1. diffusion of the Si vacancy along the coincidence interface of tetragonal MoSi2(110) with Si-terminated 3C-SiC(111), 4:9 lattice match, 0.1° rotation, strains of -2% and -2.3% in SiC: RPBE (remark: the same calculation in r2SCAN missed its lab check; an idealized interface) migration barrier in the easiest direction minus the bulk's, plus the segregation energy -0.11 eV